{"compound": "SrAg2Ge2", "space_group": "I4/mmm", "method": "r2SCAN+SOC + Boltzmann transport", "remark": "the same calculation in r2SCAN missed its lab check", "electron-phonon resistivity at 673 K along [100] [μΩ cm]": 36.8, "c-axis phonon-limited resistivity at 673 K [μΩ cm]": 21.2, "directionally averaged electron-phonon resistivity at 673 K [μΩ cm]": 29.5}
{"compound": "Al2CuMg", "space_group": "Cmcm", "method": "RPBE + Boltzmann transport", "remark": "the same calculation in r2SCAN missed its lab check", "electron-phonon resistivity at 673 K along [100] [μΩ cm]": 14.6, "ρph along the b axis at 673 K [μΩ cm]": 22.6, "c-axis phonon-limited resistivity at 673 K [μΩ cm]": 13.6, "directionally averaged electron-phonon resistivity at 673 K [μΩ cm]": 16.1}